Calculated properties

r2SCAN and r2SCAN+rVV10 gives CaSn3S4 [Pm] (remark: signs depend on the cell's orientation) a r62 of -9.65 pm/V, a r11 of -5.28 pm/V, a r53 of -4.73 pm/V, a r21 of -4.05 pm/V, a r51 of 3.70 pm/V and a r33 of -3.68 pm/V. r2SCAN predicts that Bi6HfO8(PO4)2 [C2] (remark: signs depend on the cell's orientation) has a r43 of 3.69 pm/V, a r32 of 2.91 pm/V, a r61 of 1.77 pm/V, a r22 of 1.48 pm/V, a r52 of -0.60 pm/V and a r41 of 0.38 pm/V. r2SCAN and r2SCAN+rVV10 predicts that MoSeS [P-6m2] (remark: signs depend on the cell's orientation) has a r22 of 0.18 pm/V. r2SCAN and r2SCAN+U predicts that majindeite (Mg2Mo3O8) (remark: signs depend on the cell's orientation) has a r33 of 9.92 pm/V, a r51 of -3.03 pm/V and a r13 of -2.74 pm/V. r2SCAN and r2SCAN+rVV10 gives CdZnSe2 [I-42d] (remark: signs depend on the cell's orientation) a r63 of -3.23 pm/V and a r41 of -3.06 pm/V. r2SCAN predicts that KNO3 [R3m] (remark: signs depend on the cell's orientation) has a r22 of -1.66 pm/V, a r13 of 0.46 pm/V, a r33 of 0.46 pm/V and a r51 of -0.33 pm/V. r2SCAN gives La3AlO6 [Cmc2_1] (remark: signs depend on the cell's orientation) a r51 of -1.63 pm/V, a r13 of -1.38 pm/V, a r23 of -1.36 pm/V, a r33 of 0.42 pm/V and a r42 of -0.33 pm/V. r2SCAN gives Cu2CdSiS4 [Pmn21] (remark: signs depend on the cell's orientation) a r33 of -1.44 pm/V, a r51 of 0.70 pm/V, a r23 of 0.62 pm/V, a r42 of 0.49 pm/V and a r13 of 0.31 pm/V. r2SCAN gives Li2O2 [P-62m] (remark: signs depend on the cell's orientation) a r11 of 0.50 pm/V. r2SCAN gives Ba2ZnGe2O7 [P-42_1m] (remark: signs depend on the cell's orientation) a r41 of 0.78 pm/V and a r63 of 0.23 pm/V. r2SCAN predicts that La3CuGeS7 [P6_3] (remark: signs depend on the cell's orientation) has a r33 of -0.71 pm/V, a r51 of -0.51 pm/V, a r13 of -0.30 pm/V and a r41 of 0.20 pm/V. r2SCAN predicts that TeO3 [P6_322] (remark: signs depend on the cell's orientation) has a r41 of 0.41 pm/V.